Simulation summary

Crystal; Space group; Case; Functional; Remark; Result; expt.
ZrHfSi2O8; I-4m2; -; DFT (PBEsol); -; hole eff. mass (directional harmonic avg.) 2.362 mₑ; -
SnGe3Te4; Pm; -; DFT (PBEsol); doubtful: the gap is so narrow that the bands may be inverted; hole eff. mass (directional harmonic avg.) 0.085 mₑ; -
Tl3ClBr2; P-6m2; +2.4% biaxial strain in the (0001) plane; DFT (PBE); -; "hole eff. mass (directional harmonic avg.) 0.454 mₑ; strain energy 2.647 meV per atom; mean in-plane stress (negative in compression) 0.504 GPa"; -
Ca2SnGeF8; P4mm; -; MS2; doubtful; hole eff. mass (directional harmonic avg.) 4.101 mₑ; -
alpha-quartz silica; P3_221; +1.5% (11-20) biaxial strain, out-of-plane dimension fixed; PBE+D3(BJ); doubtful; hole eff. mass (directional harmonic avg.) 3.261 mₑ; -
aluminum nitride; -; -; PBEsol+D3(BJ); -; hole eff. mass (directional harmonic avg.) 0.647 mₑ; -
MoWSSe3; Pmn2_1; +0.5% isotropic strain within the (010) plane; GFN1-xTB (tight binding); -; hole eff. mass (directional harmonic avg.) 1.192 mₑ; -
potassium sodium titanium fluoride (KNaTiF6); F-43m; -; DFT (PBE); doubtful; hole eff. mass (directional harmonic avg.) 5.051 mₑ; -
Mg3CdO4; Pm-3m; -2% biaxial strain in the (001) plane; BLYP; doubtful; hole eff. mass (directional harmonic avg.) 0.664 mₑ; -
rock-salt potassium iodide; -; -; PBE+SOC; -; hole eff. mass (directional harmonic avg.) 0.946 mₑ; -
magnesium cadmium tin oxide (MgCd3Sn4O8); P3m1; -; WC; -; hole eff. mass (directional harmonic avg.) 0.930 mₑ; -
beta-magnesium arsenide; -; +2% isotropic strain within the (10-10) plane; DFT (PBE); -; "hole eff. mass (directional harmonic avg.) 0.160 mₑ; strain energy 3.788 meV per atom; mean in-plane stress (negative in compression) 1.470 GPa"; -
strontium titanate; P6_3/mmc; +2% strain applied along the [1-100] axis; DFT (PBEsol); -; "hole eff. mass (directional harmonic avg.) 1.782 mₑ; strain energy 2.081 meV per atom; uniaxial stress (+ tensile, − compressive) 3.497 GPa"; -
PbCsBrCl2 perovskite; P4/mmm; -; GLLB-SC; -; hole eff. mass (directional harmonic avg.) 0.222 mₑ; -
Ge2InSbTe5; Cm; -; DFT (PBE); doubtful: the gap is so narrow that the bands may be inverted; hole eff. mass (directional harmonic avg.) 0.487 mₑ; -
magnesium sulfate; Cmcm; uniaxial [010] strain of -2.25%, laterally clamped; DFT (LDA); -; hole eff. mass (directional harmonic avg.) 1.897 mₑ; -
rhombohedral Al4C3; R-3m; -; DFT (LDA); -; hole eff. mass (directional harmonic avg.) 0.809 mₑ; -
scandium copper indium oxide (ScCu2InO4); P-3m1; -; DFT (PBEsol); -; hole eff. mass (directional harmonic avg.) 2.851 mₑ; -
wurtzite silicon carbide; -; -1.5% strain applied along the [11-20] axis; rev-vdW-DF2; -; "hole eff. mass (directional harmonic avg.) 0.694 mₑ; strain energy 3.598 meV per atom; uniaxial stress (+ tensile, − compressive) -7.414 GPa"; SiC (6H, P63mc): hole mass 1 m_e (p-type, Hall measurements)
Sc2Ge2Se5; P-3m1; -; rev-vdW-DF2; -; hole eff. mass (directional harmonic avg.) 0.706 mₑ; -
magnesium zirconium oxide (MgZr2O5); Cmcm; -0.75% isotropic strain within the (001) plane; DFT (PBEsol); doubtful; hole eff. mass (directional harmonic avg.) 1.425 mₑ; -
zinc gallium telluride; I-4; lattice parameters set to CdGa2Te4 values; DFT (LDA); -; hole eff. mass (directional harmonic avg.) 0.220 mₑ; -
SnGeSi4N8; Pm; -2% isotropic strain within the (001) plane; DFT (PBE); doubtful; "hole eff. mass (directional harmonic avg.) 1.832 mₑ; strain energy 10.21 meV per atom"; -
Ti2HfGeO8; Imm2; lattice parameters set to HfSn2GeO8 values; DFT (PBEsol); -; hole eff. mass (directional harmonic avg.) 2.127 mₑ; -
lead tellurite; P2_1/m; +2% strain applied along the [010] axis; DFT (PBEsol); -; hole eff. mass (directional harmonic avg.) 1.307 mₑ; -
ZrHfN2O; Cm; +3% isotropic strain within the (010) plane; DFT (PBEsol); -; "hole eff. mass (directional harmonic avg.) 0.994 mₑ; strain energy 28.12 meV per atom; mean in-plane stress (negative in compression) 12.62 GPa"; -
K2HF; P4/mmm; +1% isotropic strain within the (110) plane; WC; -; hole eff. mass (directional harmonic avg.) 1.210 mₑ; -
Ga2InSc2Y2N7; Imm2; -; DFT (PBEsol); -; hole eff. mass (directional harmonic avg.) 0.450 mₑ; -
W2SSe3; P3m1; -3.6% (0001) biaxial strain, out-of-plane dimension fixed; rev-vdW-DF2; doubtful; hole eff. mass (directional harmonic avg.) 0.656 mₑ; -
magnesium zinc selenide (MgZn2Se3); Imm2; +1.5% strain applied along the [001] axis; WC; -; "hole eff. mass (directional harmonic avg.) 0.316 mₑ; strain energy 0.622 meV per atom; uniaxial stress (+ tensile, − compressive) 0.556 GPa"; -
Al2PAs; P3m1; +2% strain applied along the [0001] axis; DFT (PBE); -; hole eff. mass (directional harmonic avg.) 0.357 mₑ; -
Li5PS4Cl2; Amm2; uniaxial [010] strain of +1.5%, laterally clamped; DFT (PBE); doubtful; hole eff. mass (directional harmonic avg.) 1.627 mₑ; -